Calculated properties

* TaRuCoGa (F-43m), neutral antisite Ru on the Co sublattice, 32-atom cell, from the pure elements: MACE-MPA-0 (machine-learned potential) defect formation energy -0.50 eV
* InGaNSb (Pmn2_1), (100)-oriented surface, 5.7 Å film: HSE06 calculated direct gap Eg,dir 1.455 eV
* Y4PdNi (C2/c), (001)-oriented surface, 7.7 Å film: r2SCAN density of electronic states g(E) within roughly 0.2 eV on either side of the Fermi level 1.141 states/eV per atom
* Cr3Si-type Nb3Rh, Mn on the Nb site, 1 in 24: HSE06 (remark: doubtful) total spin magnetic moment of the cell 4.17 Bohr magnetons
* CsCl-type CaPd (Pm-3m): r2SCAN a 3.506 angstrom [measured: a = 3.518 Å (cP2)]
* MnCo2Sn (Fm-3m), W substituting for Mn, 1 in 8: PBEsol+DMFT maximum dynamically screened moment of a d shell in the paramagnetic state 3.589 Bohr magnetons, maximum instantaneous local moment of a d shell 3.732 Bohr magnetons
* Sc6ZnTe2 (P-62m): LDA (remark: doubtful: it includes the strain energy of another functional's geometry) formation energy from the elements -0.70 eV/atom
* LaY2Sc2 (P4/mbm): AM05 calculated band gap 0.00 eV
* V3FeN (Cmcm): PBEsol a 2.816 angstrom, unit-cell parameter b 9.935 angstrom, unit cell dimension c 7.678 angstrom, density 6.884 g/cm^3, mean nearest-neighbor separation 2.054 angstrom, average distance d_avg from Fe to the 8 nearest atoms 2.443 angstrom
* CaRh2GeP (I4mm): r2SCAN a 4.056 angstrom, unit cell dimension c 10.20 angstrom, density 6.915 g/cm^3, mean nearest-neighbor separation 2.529 angstrom, average distance d_avg from Rh to the 4 nearest atoms 2.408 angstrom
* AgZnPO4 (I-4), (100) surface, 7.7 Å film: HSEsol calculated direct gap Eg,dir 3.847 eV
* La4PSe2S (I4/mmm): LDA (remark: doubtful: it includes the strain energy of another functional's geometry) formation energy from the elements -2.01 eV/atom